DFT results

| crystal | space group | system | method | remark | result |
|---|---|---|---|---|---|
| tetragonal BaO2 | I4/mmm | +0.75% uniaxial strain along [001] | DFT (PBEsol) | - | energy relative to the unstrained cell 0.359 meV/atom; uniaxial stress, positive in tension 0.928 GPa |
| tetragonal tungstia | P4/ncc | under uniaxial strain of -1.5% in the [110] direction | AM05 | - | energy relative to the unstrained cell 2.104 meV/atom; uniaxial stress, positive in tension -3.537 GPa |
| I2Br | C2 | +2% uniaxial strain along [010] | rVV10 | - | energy relative to the unstrained cell 0.111 meV/atom; uniaxial stress, positive in tension 0.049 GPa |
| ordered In0.5Al0.25Ga0.25P0.5Sb0.5 | Cm | -1.6% isotropic strain within the (010) plane | DFT (PBEsol) | - | energy relative to the unstrained cell 5.192 meV/atom; mean in-plane stress, positive in tension -1.953 GPa |
| 2H-tungsten(IV) sulfide | P6_3/mmc | shear strain of +2.25% between the [11-20] and [0001] directions | r²SCAN+D3(BJ) | - | energy relative to the unstrained cell 0.475 meV/atom; shear stress 0.371 GPa |
| ordered ScSi0.5Ge0.5Se3 | R3 | -4.5% isotropic strain within the (0001) plane | rVV10 | - | energy relative to the unstrained cell 38.18 meV/atom; mean in-plane stress, positive in tension -5.736 GPa |
| thallium cobalt trichloride | P6_3/mmc | -1.6% isotropic strain within the (10-10) plane | PET-OMat-S (machine-learned potential) | - | energy relative to the unstrained cell 1.641 meV/atom; mean in-plane stress, positive in tension -0.687 GPa |
| Zn6S5Te | Cm | under uniaxial strain of -1% in the [010] direction | r²SCAN+D4 | - | energy relative to the unstrained cell 0.608 meV/atom; uniaxial stress, positive in tension -0.946 GPa |
| ordered In0.2Ga0.6Al0.2N | R3m | -1.6% isotropic strain within the (0001) plane | PET-OMat-S (machine-learned potential) | - | energy relative to the unstrained cell 7.359 meV/atom; mean in-plane stress, positive in tension -6.120 GPa |
| SnB2TiO6 | R-3 | -1.6% isotropic strain within the (11-20) plane | MACE-MPA-0 (machine-learned potential) | - | energy relative to the unstrained cell 3.802 meV/atom; mean in-plane stress, positive in tension -3.390 GPa |
| gamma-indium(II) selenide | - | under uniaxial strain of +1.5% in the [1-100] direction | r²SCAN+D3(BJ) | - | energy relative to the unstrained cell 1.201 meV/atom; uniaxial stress, positive in tension 0.892 GPa |
| α-plumbic oxide | - | +1% strain along [100], no Poisson relaxation | DFT (PBEsol) | - | energy relative to the unstrained cell 0.802 meV/atom; uniaxial stress, positive in tension 1.859 GPa |
| alpha-PbO | P4/nmm | +1.6% uniaxial strain along [100], other dimensions held | r²SCAN+rVV10 | - | energy relative to the unstrained cell 1.170 meV/atom; uniaxial stress, positive in tension 1.167 GPa |
| A15 Ta3Sn | - | under uniaxial strain of -1% in the [111] direction | r2SCAN meta-GGA | doubtful: the k-mesh, or the interpolation on it, may be too coarse | energy relative to the unstrained cell -0.027 meV/atom; uniaxial stress, positive in tension 0.151 GPa |
| MgZn2S3 | P3m1 | -0.5% isotropic strain within the (0001) plane | PET-OMat-S (machine-learned potential) | - | energy relative to the unstrained cell 0.430 meV/atom; mean in-plane stress, positive in tension -0.652 GPa |
| Mn3Co4Ge | I4/mmm | -0.8% isotropic strain within the (100) plane | HSE06 hybrid DFT | doubtful | energy relative to the unstrained cell 1.110 meV/atom; mean in-plane stress, positive in tension -1.903 GPa |
| TiPdGe | P-62m | under uniaxial strain of -1% in the [11-20] direction | PET-OMat-S (machine-learned potential) | - | energy relative to the unstrained cell 0.650 meV/atom; uniaxial stress, positive in tension -1.250 GPa |
| ordered Ga0.25Al0.75P0.75Sb0.25 | Cm | -3% strain along [010], no Poisson relaxation | r²SCAN-L | - | energy relative to the unstrained cell 9.238 meV/atom; uniaxial stress, positive in tension -4.540 GPa |
| magnesium monoxide | P4_2/mnm | under uniaxial strain of -1% in the [110] direction | PET-OMAD-S (machine-learned potential) | - | energy relative to the unstrained cell 0.493 meV/atom; uniaxial stress, positive in tension -1.229 GPa |
| Rb2SeBr4 | I4/mmm | +2% biaxial strain in the (110) plane | SG4 | - | energy relative to the unstrained cell 1.302 meV/atom; mean in-plane stress, positive in tension 0.290 GPa |
| SrZrSO6 | P312 | shear strain of +3.6% between the [11-20] and [0001] directions | DFT-LDA | - | energy relative to the unstrained cell 2.308 meV/atom; shear stress 1.595 GPa |
| SnPbGe4S2Te4 | Cm | +3% biaxial strain in the (001) plane, other dimensions held | DFT (PBEsol) | - | energy relative to the unstrained cell 12.79 meV/atom; mean in-plane stress, positive in tension 2.437 GPa |
| Sc3AlN4 | I4/mmm | +0.5% biaxial strain in the (001) plane | r2SCAN meta-GGA | - | energy relative to the unstrained cell 0.613 meV/atom; mean in-plane stress, positive in tension 2.113 GPa |
| ZrSi2CGe2 | Imm2 | +1.5% biaxial strain in the (100) plane | PET-OMat-S (machine-learned potential) | - | energy relative to the unstrained cell 4.630 meV/atom; mean in-plane stress, positive in tension 2.558 GPa |